Q: What does r2SCAN meta-GGA give for Mn5Ge3C [P63/mcm]?
A: The ΔH_f is -0.1 eV/atom.

Task: estimate the HSE06 fit to orders, Monte Carlo result for TaV3O8 [C2] (transition: Curie).
Answer: Curie temperature T_C from exchange parameters fitted to HSE06 energies of magnetic configurations 77 K

Task: estimate the r2SCAN meta-GGA result for Ca2Os2O7 [#44].
Answer: modulus of rigidity 88 GPa and Young's modulus (Y) 224 GPa

Task: estimate the r2SCAN+U result for Ni3ZrO5 [#63].
Answer: ΔH_f -2.0 eV/atom